compound, system, functional, remark, result
clean Ru(0001) surface, "reaction [CHO2]* + Ru(EtCp)2 → EtCp* + [CHO2]Ru(EtCp)* (Ru(EtCp)2 = bis(ethylcyclopentadienyl)ruthenium) at a full inhibitor layer of HCOOH (bound by HCOOH → CHO2* + ½ H2; 7.6 per nm²), 1.57 nm² slab cell, gas phase at 10 Pa", transition-state theory on rev-vdW-DF2//r2SCAN+rVV10, "not checked against measurements; from a constrained structure, not a true saddle; its electronic state is in doubt; the final products' energy is unknown; with estimated vibrations", "base-10 logarithm of the per-site net rate in s⁻¹ at 150 °C, assuming no competing reactions -51.1; base-10 logarithm of the per-site net rate in s⁻¹ at 250 °C, assuming no competing reactions -41.7; base-10 logarithm of the per-site net rate in s⁻¹ at 350 °C, assuming no competing reactions -35.2"
clean W(110) surface, "reaction HfCp2Me2 → Hf(C5H5)2Me* + Me* (HfCp2Me2 = bis(cyclopentadienyl)dimethylhafnium) at a full inhibitor layer of bis(dimethylamino)dimethylsilane (bound by SiMe2(NMe2)2 → SiC4H12N* + C2H6N*; 1.3 per nm²), less one molecule per cell,, 1.48 nm² slab cell, gas phase at 10 Pa", transition-state theory on r2SCAN+rVV10, "not checked against measurements; the product can fall back, so it assumes a further step that takes 1 s; with estimated vibrations", "base-10 logarithm of the per-site net rate in s⁻¹ at 150 °C, assuming no competing reactions -5.3; base-10 logarithm of the per-site net rate in s⁻¹ at 250 °C, assuming no competing reactions -4.3; base-10 logarithm of the per-site net rate in s⁻¹ at 350 °C, assuming no competing reactions -3.7"
"amorphous Si3N4, surface groups: 4.3 NH2/nm² + 4.3 NH/nm²", "reaction [C5H7O2]* + Hf(OtBu)4 → OtBu* + [C5H7O2]Hf(OtBu)3 (Hf(OtBu)4 = tetrakis(tert-butoxo)hafnium) at a full inhibitor layer of acetylacetone (enol) (bound by Hacac + NH2* → C5H7O2* + NH3; 3.4 per nm²), 1.16 nm² slab cell, gas phase at 10 Pa", transition-state theory on optB88-vdW//r2SCAN+rVV10, "not checked against measurements; crowded by its periodic images; from a constrained structure, not a true saddle; its edge-sharing tetrahedra may be unusually reactive; one patch of a glass that a learned potential made; the final products' energy is unknown; the slab has a lower form; with estimated vibrations", "base-10 logarithm of the per-site net rate in s⁻¹ at 150 °C, assuming no competing reactions -76.9; base-10 logarithm of the per-site net rate in s⁻¹ at 250 °C, assuming no competing reactions -63.5; base-10 logarithm of the per-site net rate in s⁻¹ at 350 °C, assuming no competing reactions -54.4"
amorphous Al2O3 surface with an OH density of 7.2 nm⁻², "reaction O-H* + MoO2Cl2 → O-MoO2Cl* + HCl at a full inhibitor layer of methanesulfonic acid (bound by MeSO3H + OH* → CH3SO3* + H2O; 3.6 per nm²), less one molecule per cell,, 1.11 nm² slab cell, gas phase at 10 Pa", transition-state theory on HSE06-D3(BJ)//r2SCAN+rVV10, not checked against measurements; one patch of a glass that a learned potential made; the slab has a lower form; with estimated vibrations, "base-10 logarithm of the per-site net rate in s⁻¹ at 250 °C, assuming no competing reactions 0.8; base-10 logarithm of the per-site net rate in s⁻¹ at 400 °C, assuming no competing reactions 0.6; base-10 logarithm of the per-site net rate in s⁻¹ at 550 °C, assuming no competing reactions 0.5"
amorphous SiO2 with 4.1 OH per nm², "reaction O-H* + MoCl5 → O-MoCl4* + HCl at a full inhibitor layer of tris(dimethylamino)(methyl)silane (bound by SiMe(NMe2)3 + H* → SiC5H15N2* + C2H7N; 1.4 per nm²), less one molecule per cell,, 1.45 nm² cell, gas at 10 Pa", transition-state theory on r2SCAN+rVV10, not checked against measurements; one patch of a glass that a learned potential made; the slab has a lower form; with estimated vibrations, "base-10 logarithm of the per-site net rate in s⁻¹ at 250 °C, assuming no competing reactions 3.3; base-10 logarithm of the per-site net rate in s⁻¹ at 400 °C, assuming no competing reactions 2.3; base-10 logarithm of the per-site net rate in s⁻¹ at 550 °C, assuming no competing reactions 1.7"
amorphous HfO2 surface with an OH density of 6.7 nm⁻², "reaction HfCl4 → HfCl3* + Cl* at a full inhibitor layer of 3-hexyne (bound by hexyne + H* → C6H11*; 2.5 per nm²), 1.19 nm² slab cell, gas phase at 10 Pa", transition-state theory on ωB97M-V//r2SCAN+rVV10, "not checked against measurements; a lower path may exist; from a constrained structure, not a true saddle; includes a rearrangement of the surface; one patch of a glass that a learned potential made; the product can fall back, so it assumes a further step that takes 1 s; the top may be a constrained point on the way into the layer; with estimated vibrations", "base-10 logarithm of the per-site net rate in s⁻¹ at 150 °C, assuming no competing reactions -10.8; base-10 logarithm of the per-site net rate in s⁻¹ at 250 °C, assuming no competing reactions -6.5; base-10 logarithm of the per-site net rate in s⁻¹ at 350 °C, assuming no competing reactions -5.0"
clean Cu(111) surface, "reaction [C4H9S]* + AlCl3 → Cl* + [C4H9S]AlCl2* at a full inhibitor layer of butanethiol (bound by BuSH → C4H9S* + ½ H2; 6.1 per nm²), less one molecule per cell,, 1.48 nm² slab cell, gas phase at 10 Pa", transition-state theory on r2SCAN+rVV10, "not checked against measurements; from a constrained structure, not a true saddle; the product can fall back, so it assumes a further step that takes 1 s; the top may be a constrained point on the way into the layer; with estimated vibrations", "base-10 logarithm of the per-site net rate in s⁻¹ at 150 °C, assuming no competing reactions -0.8; base-10 logarithm of the per-site net rate in s⁻¹ at 250 °C, assuming no competing reactions -3.0; base-10 logarithm of the per-site net rate in s⁻¹ at 350 °C, assuming no competing reactions -4.5"
amorphous Ta2O5 surface with an OH density of 4.7 nm⁻², "reaction O-H* + Mo(PhEt)2 → O-Mo(PhEt)(PhEt·H)* (Mo(PhEt)2 = bis(ethylbenzene)molybdenum), 1.27 nm² slab cell, gas phase at 10 Pa", transition-state theory on optB88-vdW//r2SCAN+rVV10, "r2SCAN+rVV10 missed its lab check on sticking probabilities; a lower path may exist; crowded by its periodic images; one patch of a glass that a learned potential made; the path runs on past a lower product; the product can fall back, so it assumes a further step that takes 1 s; the slab has a lower form", "base-10 logarithm of the per-site net rate in s⁻¹ at 150 °C, assuming no competing reactions -6.2; base-10 logarithm of the per-site net rate in s⁻¹ at 250 °C, assuming no competing reactions -5.7; base-10 logarithm of the per-site net rate in s⁻¹ at 350 °C, assuming no competing reactions -7.1; base-10 logarithm of the per-site net rate in s⁻¹ at 450 °C, assuming no competing reactions -8.2"
clean (100)-oriented TiN surface, "reaction MoCp2H2 → MoH2(C5H5)* + C5H5* (MoCp2H2 = bis(cyclopentadienyl)dihydridomolybdenum) at a full inhibitor layer of aniline (bound by aniline → C6H6N* + ½ H2; 4.5 per nm²), 1.78 nm² slab cell, gas phase at 10 Pa", transition-state theory on optB88-vdW//r2SCAN+rVV10, "not checked against measurements; from a constrained structure, not a true saddle; its electronic state is in doubt; the final products' energy is unknown; the inhibitors move aside, over an unknown barrier; with estimated vibrations", "base-10 logarithm of the per-site net rate in s⁻¹ at 150 °C, assuming no competing reactions -46.0; base-10 logarithm of the per-site net rate in s⁻¹ at 250 °C, assuming no competing reactions -37.4; base-10 logarithm of the per-site net rate in s⁻¹ at 350 °C, assuming no competing reactions -31.5"